Simulation summary

Q: What does HSE06 give for Fe5CoPd2Ni2 (space group P4/mmm)?
A: The average DOS within approximately ±0.4 eV of the Fermi level is 0.405 states/eV per atom, the spin polarization near the Fermi level is -51.46 % and the maximum spin magnetic moment on a single atom is 3.355 Bohr magnetons.

Task: estimate the PBEsol result for La2AgAuGa4 intermetallic (space group Amm2, #38).
Answer: average DOS within approximately ±0.4 eV of the Fermi level 0.380 states/eV per atom, G_VRH 45.38 GPa, Young's modulus (Voigt–Reuss–Hill average) 115.5 GPa, highest Gamma-point phonon wavenumber of the calculated cell 212.2 cm^-1, formation energy referenced to the Cmcm phases of LaAuGa2 and LaAgGa2 2.077 meV per atom and isotropic Poisson ratio (VRH) 0.273

Task: estimate the AM05 result for the Pb_Ag defect in Y2PdAg intermetallic (space group Fm-3m, #225) (doped with 25% lead).
Answer: average DOS within approximately ±0.4 eV of the Fermi level 0.754 states/eV per atom

Q: What does PBEsol give for Ti substituting for Hf in HfNiAl5 (space group P4/mmm) (1 in 4)?
A: The average DOS within approximately ±0.4 eV of the Fermi level is 0.411 states/eV per atom.

Q: What does HISS give for the Ga_B defect in CaNi4B (calcium nickel boride) (space group P6/mmm, #191) (sublattice concentration 1/6)?
A: The average DOS within approximately ±0.4 eV of the Fermi level is 0.307 states/eV per atom.

Task: estimate the optB88-vdW result for TaNb2 intermetallic (space group Cmmm, #65).
Answer: average DOS within approximately ±0.4 eV of the Fermi level 1.385 states/eV per atom

Q: What does HSE06 give for Ta substituting for Nb (site 1 of 2) in Nb3CN2 (space group R32) (1 in 24)?
A: The average DOS within approximately ±0.4 eV of the Fermi level is 0.287 states/eV per atom.

Q: What does r2SCAN give for yttrium hexaboride (space group Pm-3m, #221)?
A: The average DOS within approximately ±0.4 eV of the Fermi level is 0.116 states/eV per atom.

Task: estimate the WC result for Nb3GaC (space group Cmcm).
Answer: average DOS within approximately ±0.4 eV of the Fermi level 0.453 states/eV per atom

Task: estimate the N12 result for Ta substituting for W in a sheet of WOF3 (1 in 4).
Answer: average DOS within approximately ±0.4 eV of the Fermi level 0.410 states/eV per atom

Task: estimate the HISS result for the Cu_Pd defect (8-fold site) in Ti3Pd4 intermetallic (space group R-3, #148) (sublattice concentration 1/16).
Answer: average DOS within approximately ±0.4 eV of the Fermi level 0.495 states/eV per atom

Q: What does LDA give for a neutral Al-on-Y antisite (13-fold site) in Y9Al3N2 (space group P-3m1) (28-atom cell)?
A: The average DOS within approximately ±0.4 eV of the Fermi level is 0.655 states/eV per atom.

Task: estimate the r2SCAN result for Zr3Fe4In intermetallic (space group C2/m, #12).
Answer: average DOS within approximately ±0.4 eV of the Fermi level 0.801 states/eV per atom

Q: What does PBEsol give for the Ge_C defect (site 2 of 2) in C4 N1 Zr5 (space group C2/m, #12) (sublattice concentration 1/12)?
A: The average DOS within approximately ±0.4 eV of the Fermi level is 0.220 states/eV per atom.

Task: estimate the r2SCAN result for the neutral V_Hf defect (next to 6 N) in C1 Cr1 Hf1 N1 (space group P3m1, #156) (48-atom supercell) (remark: doubtful).
Answer: average DOS within approximately ±0.4 eV of the Fermi level 0.335 states/eV per atom, spin polarization near the Fermi level 73.02 % and M_tot per cell 30.21 Bohr magnetons

Q: What does r2SCAN give for the neutral V_O defect in Sr2TiAlO6 (strontium titanium aluminum oxide) (space group Fm-3m, #225) (40-atom supercell)?
A: The average DOS within approximately ±0.4 eV of the Fermi level is 0.318 states/eV per atom.